Simulation summary

Within GGA-PBEsol, MgCo4NiSi2 in P4/mmm is found to have a mean atomic volume of 11 A^3/atom.